First-principles data

SiOCH model surface of methylated a-SiO2 (2.8 Si-CH3/nm², 1.4 OH/nm²), dicarbonyl(cyclopentadienyl)cobalt adsorbed, 1.45 nm² supercell, gas pressure 10 Pa by transition-state theory on ωB97M-V//r²SCAN+rVV10 (remark: not checked against measurements; one patch of a glass that a learned potential made; the slab may have a lower form) → common logarithm of the fraction of sites occupied by the intact molecule at equilibrium at 250 °C, disregarding reactions -6.6
amorphous Si3N4 with 4.3 NH2 and 4.3 NH per nm², MoCl5 adsorbed on a full inhibitor layer of octylphosphonic acid (bound by OctPO3H2 + NH2* → PC8H18O3* + NH3; 4.3 per nm²), less one molecule per cell,, 1.16 nm² cell, gas at 10 Pa by transition-state theory on r²SCAN+rVV10 (remark: not checked against measurements; one patch of a glass that a learned potential made; the reference layer relaxed to a lower form; the slab has a lower form; with estimated vibrations) → common logarithm of the fraction of sites occupied by the intact molecule at equilibrium at 400 °C, disregarding reactions -9.7
bare W(110), (cyclopentadienyl)trimethoxohafnium adsorbed on a full inhibitor layer of bis(dimethylamino)dimethylsilane (bound by SiMe2(NMe2)2 → SiC4H12N* + C2H6N*; 1.3 per nm²), less one molecule per cell,, 1.48 nm² cell, gas at 10 Pa by transition-state theory on rev-vdW-DF2//r²SCAN+rVV10 (remark: not checked against measurements; with estimated vibrations) → common logarithm of the fraction of sites occupied by the intact molecule at equilibrium at 250 °C, disregarding reactions 0.0
a-Al2O3 slab with 7.2 surface OH per nm², bis(cyclopentadienyl)dihydridomolybdenum adsorbed on a full inhibitor layer of acetic acid (bound by AcOH + OH* → C2H3O2* + H2O; 5.4 per nm²), less one molecule per cell,, 1.11 nm² supercell, gas pressure 10 Pa by transition-state theory on ωB97M-V//r²SCAN+rVV10 (remark: not checked against measurements; one patch of a glass that a learned potential made; the reference layer relaxed to a lower form; the slab has a lower form; with estimated vibrations) → common logarithm of the fraction of sites occupied by the intact molecule at equilibrium at 250 °C, disregarding reactions -5.0
clean (0001) surface of ruthenium, bis(ethylcyclopentadienyl)ruthenium adsorbed on a full inhibitor layer of 2,2,6,6-tetramethyl-3,5-heptanedione (enol) (bound by Hthd → C11H19O2* + ½ H2; 1.9 per nm²), less one molecule per cell,, 1.57 nm² supercell, gas pressure 10 Pa by transition-state theory on r²SCAN+rVV10 (remark: not checked against measurements; the inhibitors move aside, over an unknown barrier; with estimated vibrations) → common logarithm of the fraction of sites occupied by the intact molecule at equilibrium at 250 °C, disregarding reactions -0.1
TiN(111) capped by 1 ML O in the next-layer N positions, with one in three O bearing H, isopropoxodimethylaluminium adsorbed, 0.93 nm² supercell, gas pressure 10 Pa by transition-state theory on r²SCAN+rVV10 (remark: not checked against measurements) → common logarithm of the fraction of sites occupied by the intact molecule at equilibrium at 250 °C, disregarding reactions -7.8